Calculated properties

Crystal & Space group & Case & Method & Remark & Result \\
\hline
beta-Si3N4 & P63/m & Pt on Si's site, charge -3, spin 1/2, about C1 symmetry, nucleus: Pt with 4 N at 2.00 to 2.28 Å and 1 Si at 2.30 Å, part of the defect and with the most spin & PBEsol on HSE06 geometries & - & spin density integrated over the atom's Voronoi cell 0.532 electrons \\
diamond cubic silicon & - & S$_{Si}$-B$_{Si}$ associate, charge 0, spin 1/2, about C3v symmetry, nucleus: Si with 1 S at 2.33 Å and 3 Si at 2.34 to 2.37 Å, 4.37 Å from the atom with the most spin, mean of 3 alike & HSE06 & probably depends on the cell's size & spin density integrated over the atom's Voronoi cell 0.042 electrons; s contribution to the site's PAW-sphere spin magnetisation 0.001 electrons; N$_p$↑ − N$_p$↓ in the atom's PAW sphere 0.012 electrons; d-orbital spin population in the atom's PAW sphere 0.001 electrons \\
4H-silicon carbide & - & P$_{C}$-N$_{C}$ associate, 4H polytype, charge +1, spin 1/2, on the hexagonal site of C and the hexagonal site of C, about C1 symmetry, nucleus: Si with 2 C at 1.85 Å, 1 N at 1.88 Å and 1 P at 2.20 Å, with the most spin & r2SCAN on HSE06 geometries & sensitive to the k-mesh & spin density integrated over the atom's Voronoi cell 0.232 electrons \\
α-quartz SiO2 & P3221 & F on O's site next to P on Si's site, charge +1, spin 1/2, about C1 symmetry, nucleus: F with 1 Si at 1.59 Å, part of the defect, 2.87 Å from the atom with the most spin & PBEsol on HSE06 geometries & this charge is never the stable one & spin density integrated over the atom's Voronoi cell 0.002 electrons \\
monoclinic HfO2 & P21/c & Ti on Hf's site next to a vacancy of O, charge +1, spin 1/2, on the O site with 3 Hf at a mean 2.08 Å, about C1 symmetry, nucleus: Ti with 6 O at 1.96 to 2.28 Å, part of the defect and with the most spin & HSE06 & - & spin density integrated over the atom's Voronoi cell 0.877 electrons; s contribution to the site's PAW-sphere spin magnetisation 0.009 electrons; N$_p$↑ − N$_p$↓ in the atom's PAW sphere 0.009 electrons; d-orbital spin population in the atom's PAW sphere 0.800 electrons \\